Computed values

compound; system; theory; remark; O 1s XPS binding energy shift (initial-state approximation) referenced to the mean of all O sites in the defect-free film [eV]; change in the atom's initial-state O 1s binding energy on introducing the defect [eV]
InGaZnO4 in the amorphous phase; "O atom (bonded to 2 In, 1 Ga and 1 Zn; 3.01 Å from the defect) at an O vacancy (charge 0; the missing O was bonded to 3 In; nearest metals In at 1.7 Å, In at 1.8 Å, In at 2.1 Å, Zn at 3.1 Å and In at 3.2 Å)"; DFT (r2SCAN); "not checked against measurements; a learned potential made the glass; with the core hole its sign may differ"; -0.14; 0.17